Computed values

1. hexagonal niobium silicide NbSi2 (P6222): r²SCAN + defect scattering theory (remark: not checked against measurements; this defect holds the excess only above a site fraction of about 3e-04 at 400 °C) residual resistivity per at.% excess Si (dilute limit, off-center Si on the Nb site as the compensating defect) 58.8 μΩ cm
2. Mo5Si3 (I4/mcm): r²SCAN + defect scattering theory (remark: not checked against measurements; this defect holds the excess only above a site fraction of about 9e-07 at 400 °C) dilute-limit defect resistivity per at.% of excess Si, compensated by Si antisites on the Mo 4b sublattice 25.6 μΩ cm
3. Zr2Si (I4/mcm): RPBE + defect scattering theory (remark: not checked against measurements) dilute-limit residual resistivity increase per at.% of excess Si, off-stoichiometry accommodated by Si antisites on the Zr sublattice 30.5 μΩ cm
4. orthorhombic yttrium silicide YSi (Cmcm): r²SCAN + defect scattering theory (remark: not checked against measurements; this defect holds the excess only above a site fraction of about 2e-10 at 400 °C) residual resistivity per at.% excess Si (dilute limit, off-center Si on the Y site as the compensating defect) 48.8 μΩ cm
5. orthorhombic zirconium silicide ZrSi2 (Cmcm): RPBE + defect scattering theory (remark: not checked against measurements) ρ0 per at.% excess Si (dilute limit, Zr vacancies) 61.0 μΩ cm
6. rhombohedral calcium silicide CaSi2 (R-3m): PBEsol + defect scattering theory (remark: not checked against measurements; this defect holds the excess only below a site fraction of about 1e-03 at 400 °C) ρ0 per at.% excess Si (dilute limit, Ca vacancies) 46.6 μΩ cm
7. orthorhombic rhodium silicide RhSi (Pnma): r²SCAN + defect scattering theory (remark: not checked against measurements; this defect holds the excess only below a site fraction of about 4e-11 at 400 °C; only the initial slope, as a whole at.% may add far less) ρ0 per at.% excess Si (dilute limit, Rh vacancies) 176 μΩ cm
8. orthorhombic nickel silicide NiSi (Pnma): PBEsol + defect scattering theory (remark: not checked against measurements; this defect holds the excess only above a site fraction of about 2e-02 at 400 °C) dilute-limit residual resistivity increase per at.% of excess Si, off-stoichiometry accommodated by Si antisites on the Ni sublattice 21.8 μΩ cm
9. orthorhombic hafnium silicide HfSi (Pnma): RPBE + defect scattering theory (remark: not checked against measurements; this defect holds the excess only above a site fraction of about 1e-08 at 400 °C; only the initial slope, as a whole at.% may add far less; spin-orbit coupling would change it) dilute-limit residual resistivity increase per at.% of excess Si, off-stoichiometry accommodated by Si antisites on the Hf sublattice 48.3 μΩ cm